Computed values

Calculations on oxygen vacancy near the a-HfO₂/a-SiO₂ interface (model 2) (5.3 Å into the amorphous SiO2 from interface 1, total charge 0, reaction: Si-Si + H2 → Si-H + H-Si) with HSE06 + transition-state theory with a kT/h prefactor (remark: one path at one site in one model; not checked against measurements) yield a log10 of the zero-point-corrected forward rate per second (at 125 °C) of -10.8, a log10 of the zero-point-corrected forward rate per second (at 400 °C) of -0.9, a log10 of the zero-point-corrected reverse rate per second (at 125 °C) of -23.3 and a log10 of the zero-point-corrected reverse rate per second (at 400 °C) of -8.3.
With r²SCAN + transition-state theory with a kT/h prefactor, we obtain for the polar-face nitrided SiO₂/4H-SiC interface with a C adatom dangling bond over a second-layer C, backed by three Si (0.5 Å into the amorphous SiO2 from interface 1, the Si face, (0001), of 4H-SiC against nitrided SiO2, total charge 0, reaction: C-H → bare C + H in a nearby bond) (remark: one path at one site in one model; more than one step, with one saddle converged; a lower spin state wasn't relaxed; the same calculation in HSE06 missed its lab check) a log10 of the zero-point-corrected forward rate per second (at 125 °C) of -48.8 and a log10 of the zero-point-corrected forward rate per second (at 400 °C) of -23.4.
Calculations on a silicon dangling bond back-bonded to three oxygen atoms near the interface of SiO₂ with Si₀.₅Ge₀.₅(001) coherently strained to Si (3.6 Å into the amorphous SiO2 from interface 2, total charge 0, reaction: Si-Cl + H2O → Si-OH + HCl) with RPBE + transition-state theory with a kT/h prefactor (remark: one path at one site in one model; the reactants have a lower arrangement; not checked against measurements) yield a log10 of the zero-point-corrected forward rate per second (at 125 °C) of 0.5 and a log10 of the zero-point-corrected forward rate per second (at 400 °C) of 5.8.
Calculations on Si dangling bond back-bonded to two Si and one O near the HfSiO₄/Si(001) interface (0.7 Å into the Si from interface 1, the upper (001) face of Si against HfSiO4, total charge +1, reaction: Si-H + H on an anion → bare Si + H2) with HISS + transition-state theory with a kT/h prefactor (remark: one path at one site in one model; the reactants have a lower arrangement; the same calculation in HSE06 missed its lab check) yield a log10 of the zero-point-corrected forward rate per second (at 125 °C) of 5.3 and a log10 of the zero-point-corrected forward rate per second (at 400 °C) of 8.7.
Calculations on a silicon dangling bond back-bonded to three oxygen atoms near the interface of SiO₂ with Si(001) (3.1 Å into the amorphous SiO2 from interface 1, total charge 0, reaction: Si-H → bare Si + H on a nearby anion) with RPBE + transition-state theory with a kT/h prefactor (remark: one path at one site in one model; the same calculation in HSE06 missed its lab check) yield a log10 of the zero-point-corrected forward rate per second (at 125 °C) of -27.9, a log10 of the zero-point-corrected forward rate per second (at 400 °C) of -11.0, a log10 of the zero-point-corrected reverse rate per second (at 125 °C) of 2.0 and a log10 of the zero-point-corrected reverse rate per second (at 400 °C) of 6.7.
With HSE06 + transition-state theory with a kT/h prefactor, we obtain for a dangling bond on an As atom back-bonded to two Ga atoms close to the As-terminated GaAs(001)/Al₂O₃ interface (0.7 Å into the GaAs from interface 1, the upper As-terminated (001) face of GaAs against Al2O3, total charge 0, reaction: among the atoms of As-H + H2O, a step that breaks As-H and O-H and forms As-As, Al-O and H-H) (remark: one path at one site in one model; a more direct path may be much lower; not checked against measurements) a log10 of the zero-point-corrected forward rate per second (at 125 °C) of 9.7, a log10 of the zero-point-corrected forward rate per second (at 400 °C) of 11.2, a log10 of the zero-point-corrected reverse rate per second (at 125 °C) of 0.4 and a log10 of the zero-point-corrected reverse rate per second (at 400 °C) of 5.7.
Calculations on a regular Si-O bond near the interface of SiO₂-covered polar Al₀.₂₅Ga₀.₇₅N faces (1.6 Å into the amorphous SiO2 from interface 1, the metal face, (0001), of Al0.25Ga0.75N against SiO2, total charge 0, reaction: Si-O + HF → Si-F + H-O) with RPBE + transition-state theory with a kT/h prefactor (remark: one path at one site in one model; may include a change elsewhere in the stack; not checked against measurements) yield a log10 of the zero-point-corrected forward rate per second (at 125 °C) of -9.1, a log10 of the zero-point-corrected forward rate per second (at 400 °C) of 0.1, a log10 of the zero-point-corrected reverse rate per second (at 125 °C) of -21.0 and a log10 of the zero-point-corrected reverse rate per second (at 400 °C) of -6.9.
Calculations on an O vacancy near the interface of amorphous Al2O3 on monolayer WSe2 (3.2 Å into the amorphous Al2O3 from interface 1, total charge +1, reaction: H in the O vacancy → the vacancy + H on a nearby anion) with HSE06+D3(BJ) + transition-state theory with a kT/h prefactor (remark: one path at one site in one model; an end point may not be fully relaxed; may include a change elsewhere in the stack; a higher saddle may be missing; not checked against measurements) yield a log10 of the zero-point-corrected forward rate per second (at 125 °C) of -23.7 and a log10 of the zero-point-corrected forward rate per second (at 400 °C) of -8.5.